Simulation summary

Task: estimate the r²SCAN+rVV10 with HSE06 band edges result for a pyrochlore Ca₂Nb₂O₇ (110)/monoclinic HfSe₃ (001) stack.
Answer: valence band discontinuity ΔE_v (positive if higher in Ca₂Nb₂O₇) -0.22 eV and conduction band discontinuity ΔE_c (positive if higher in Ca₂Nb₂O₇) 1.88 eV

Q: What does r²SCAN+rVV10 with HSE06 band edges give for a rhombohedral GaBO₃ (101̄1)/cubic GeTe (100) stack?
A: The valence band discontinuity ΔE_v (positive if higher in GaBO₃) is -4.74 eV and the conduction band discontinuity ΔE_c (positive if higher in GaBO₃) is 1.29 eV.

Q: What does r²SCAN+rVV10 with HSE06 band edges give for P63mc GaN(11-20) on Cm InGa3N4(010) [wurtzite (11-20)]?
A: The valence band discontinuity ΔE_v (positive if higher in GaN) is -0.31 eV and the conduction band discontinuity ΔE_c (positive if higher in GaN) is 0.71 eV.

Q: What does r²SCAN+rVV10 with HSE06 band edges give for P42/mnm TiO2(100) on R-3m Sr2NBr(10-11)?
A: The valence band discontinuity ΔE_v (positive if higher in TiO₂) is -2.44 eV and the conduction band discontinuity ΔE_c (positive if higher in TiO₂) is -1.94 eV.

Q: What does r²SCAN+rVV10 with dielectric-dependent hybrid r²SCAN band edges give for a tetragonal ZnSnP₂ (101)/tetragonal ZnGeAs₂ (101) stack, fit 3 (remark: not checked against measurements)?
A: The valence band discontinuity ΔE_v (positive if higher in ZnSnP₂) is -0.43 eV and the conduction band discontinuity ΔE_c (positive if higher in ZnSnP₂) is 0.37 eV.

Task: estimate the r²SCAN+rVV10 with HSE06 band edges result for Fd-3m Si(110) on P-4m2 Ga2AsP(100) [zincblende (110)], fit 3 (remark: this method missed its lab check).
Answer: valence band discontinuity ΔE_v (positive if higher in Si) 0.00 eV and conduction band discontinuity ΔE_c (positive if higher in Si) -0.65 eV

Task: estimate the r²SCAN+rVV10 with HSE06 band edges result for a cubic CdS (110)/tetragonal AlInAs₂ (100) [zincblende (110)] stack (remark: not checked against measurements).
Answer: valence band discontinuity ΔE_v (positive if higher in CdS) -1.37 eV and conduction band discontinuity ΔE_c (positive if higher in CdS) -0.65 eV

Q: What does r²SCAN+rVV10 with HSE06 band edges give for a hexagonal MoSe₂ (0001)/orthorhombic TaVO₅ (101) stack?
A: The valence band discontinuity ΔE_v (positive if higher in MoSe₂) is 3.31 eV and the conduction band discontinuity ΔE_c (positive if higher in MoSe₂) is 1.21 eV.